Computed values

crystal; space group; case; method; unit-cell parameter a [Å]; c [Å]; ρ_calc [g cm⁻³]; mean NN distance [Å]; shortest O–neighbor distance in the first coordination shell [Å]; longest center-to-vertex distance in the O coordination polyhedron [Å]
HfO6SnZr; No. 156; at 15 GPa; DFT-PBE; 3.513; 8.854; 8.500; 2.161; 2.155; 2.529